Computed values

Task: estimate the MACE-MPA-0 (machine-learned potential) result for Sb substituting for Ge (site 1 of 3) in La2Cu3MnGe4 in C222 (1 in 12).
Answer: substitutional energy 0.17 eV

Q: What does HSE06 give for a tantalum atom occupying a zirconium lattice site (site 2 of 2) in Ni3Ti-type ZrPt3 (1 in every 8 substituted)?
A: The substitutional energy is 1.89 eV.

Q: What does PET-OMat-S (machine-learned potential) give for a tantalum atom occupying a zirconium lattice site (site 3 of 3) in Hf3Zr5N8 in R-3m (1 in every 10 substituted)?
A: The substitutional energy is 1.82 eV.

Task: estimate the vdW-DF2 result for an arsenic atom occupying a silicon lattice site in ScCu2Si in Cmcm (1 in every 8 substituted) (remark: doubtful: it includes the strain energy of another functional's geometry).
Answer: substitutional energy -0.28 eV

Task: estimate the BEEF-vdW result for a lutetium atom occupying an yttrium lattice site (6-fold site) in Y3RuO7 in C2221 (1 in every 12 substituted) (remark: not the ground state; doubtful: it includes the strain energy of another functional's geometry).
Answer: substitutional energy 0.38 eV

Task: estimate the AM05 result for In substituting for Pb (site 1 of 3) in SrPb3Ti4O12 in Amm2 (1 in 6) (remark: doubtful: it includes the strain energy of another functional's geometry).
Answer: substitutional energy 1.05 eV

Task: estimate the r2SCAN+SOC result for Nb substituting for Mo in MoPt2Cu in P4/mmm (1 in 8).
Answer: substitutional energy -0.93 eV

Q: What does BEEF-vdW give for Hg substituting for Ga (site 2 of 2) in MgZrGa6 in P4/mmm (1 in 24) (remark: doubtful: it includes the strain energy of another functional's geometry)?
A: The substitutional energy is 0.77 eV.

Q: What does HSE06 give for a silicon atom occupying a tin lattice site in MgAg2SnTe4 in I-4 (1 in every 5 substituted)?
A: The substitutional energy is 0.39 eV.

Q: What does HSE06 give for a phosphorus atom occupying an oxygen lattice site in SrBi2O6 in P-31m (1 in every 18 substituted) (remark: doubtful: it includes the strain energy of another functional's geometry)?
A: The substitutional energy is 2.11 eV.

Task: estimate the MACE-MPA-0 (machine-learned potential) result for a cobalt atom occupying a silicon lattice site (site 5 of 13) in Sn3Si13 in Cm (1 in every 26 substituted).
Answer: substitutional energy 0.72 eV

Q: What does r²SCAN give for Br substituting for Se (site 3 of 3) in MgCd3Se3Te in P3m1 (1 in 12)?
A: The substitutional energy is 0.92 eV.

Q: What does HSE06 give for Sb substituting for Ge (site 4 of 4) in Ge4SSe3 in P21 (1 in 16) (remark: doubtful: it includes the strain energy of another functional's geometry)?
A: The substitutional energy is 1.03 eV.

Task: estimate the PBEsol result for a cadmium atom occupying an indium lattice site in SrScPt2In in I-4m2 (1 in every 5 substituted).
Answer: substitutional energy 0.48 eV

Task: estimate the r²SCAN result for a niobium atom occupying a silver lattice site in α′-Ag3In (1 in every 24 substituted) (remark: doubtful).
Answer: substitutional energy 1.00 eV

Q: What does MACE-MPA-0 (machine-learned potential) give for a nickel atom occupying a palladium lattice site (next to 4 Nb and 8 Pd) in ScNbPd6 in P4/mmm (1 in every 24 substituted)?
A: The substitutional energy is 0.43 eV.

Task: estimate the r²SCAN result for a bismuth atom occupying a zinc lattice site in KZnB3O6 in P-1 (1 in every 4 substituted).
Answer: substitutional energy 2.83 eV

Task: estimate the PBEsol result for a palladium atom occupying a rhodium lattice site in BaRh2In9 in P6/mmm (1 in every 4 substituted).
Answer: substitutional energy 0.27 eV

Task: estimate the r2SCAN-L result for a ruthenium atom occupying a cobalt lattice site (next to 1 Cu, 1 In and 6 Sb) in In3Cu2Co2Sb3 in P3m1 (1 in every 6 substituted) (remark: doubtful: it includes the strain energy of another functional's geometry).
Answer: substitutional energy -0.23 eV

Task: estimate the PBEsol result for Sc substituting for Nb in HfNb2Mo3 in P4/mmm (1 in 8).
Answer: substitutional energy 1.11 eV

Q: What does r2SCAN+rVV10 give for a cobalt atom occupying a palladium lattice site in SrPd4In in F-43m (1 in every 16 substituted)?
A: The substitutional energy is 0.88 eV.

Q: What does r2SCAN+SOC give for a zinc atom occupying a germanium lattice site (site 2 of 2) in Sr2AuGe3 in Fmmm (1 in every 12 substituted) (remark: doubtful: it includes the strain energy of another functional's geometry)?
A: The substitutional energy is 0.39 eV.

Task: estimate the HSE06 result for a carbon atom occupying a boron lattice site in hR24-tungsten triboride in R-3m (1 in every 24 substituted) (remark: doubtful: it includes the strain energy of another functional's geometry).
Answer: substitutional energy 1.58 eV

Task: estimate the PET-OMat-S (machine-learned potential) result for Pb substituting for Mg (13-fold site) in Mg2Ga in P-62m (1 in 18).
Answer: substitutional energy 0.49 eV

Q: What does vdW-DF2 give for a cadmium atom occupying an indium lattice site in Cu2In in Fd-3m (1 in every 8 substituted) (remark: doubtful: it includes the strain energy of another functional's geometry)?
A: The substitutional energy is -0.03 eV.

Q: What does HSE06 give for a niobium atom occupying a scandium lattice site (14-fold site) in Mg5Sc3 in Cmmm (1 in every 12 substituted)?
A: The substitutional energy is 1.36 eV.

Q: What does PET-OMat-S (machine-learned potential) give for a cobalt atom occupying a bismuth lattice site (next to 6 Te) in Bi3Te2S in P-3m1 (1 in every 18 substituted) (remark: doubtful: it includes the strain energy of another functional's geometry)?
A: The substitutional energy is 1.21 eV.

Task: estimate the r²SCAN result for a tantalum atom occupying a titanium lattice site in anti-rutile dititanium nitride (1 in every 16 substituted).
Answer: substitutional energy 0.69 eV

Task: estimate the MACE-MPA-0 (machine-learned potential) result for a tantalum atom occupying a manganese lattice site in PtMn in P4/mmm (1 in every 16 substituted) (remark: doubtful: it relaxed to a cell whose proportions differ from the given one's by over 8%).
Answer: substitutional energy -0.58 eV

Q: What does LDA give for Ir substituting for Si in Si in Ia-3 (1 in 64) (remark: doubtful: it includes the strain energy of another functional's geometry)?
A: The substitutional energy is -0.47 eV.

Q: What does MACE-MPA-0 (machine-learned potential) give for Sc substituting for Hf (8-fold site) in Hf5Ir3 in P63/mcm (1 in 20)?
A: The substitutional energy is -0.09 eV.

Task: estimate the HSE06 result for a tin atom occupying an aluminum lattice site in La2PtAl in R3m (1 in every 8 substituted).
Answer: substitutional energy -0.37 eV